Calculated properties

Task: estimate the r2SCAN result for trigonal CaAu6Bi2 (P3m1, trigonal) (remark: with spin-orbit coupling).
Answer: formation energy ΔEcp relative to the most competing phases 44 meV/atom

Q: What does r2SCAN give for monoclinic K2NaAlO3 (C2/m, monoclinic)?
A: The formation energy ΔEcp relative to the most competing phases is 32 meV/atom and the cohesive energy Ec is 4.31 eV atom⁻¹.

Q: What does r2SCAN give for monoclinic Bi5Ir2O12 (C2/m, monoclinic) (remark: with spin-orbit coupling)?
A: The formation energy ΔEcp relative to the most competing phases is 55 meV/atom.

Task: estimate the r2SCAN+U+rVV10 result for trigonal Cd2MnI6 (P-31m, trigonal).
Answer: formation energy ΔEcp relative to the most competing phases 2 meV/atom

Q: What does r2SCAN give for orthorhombic Al2IrO6 (Pnnm, orthorhombic) (remark: with spin-orbit coupling)?
A: The formation energy ΔEcp relative to the most competing phases is 131 meV/atom.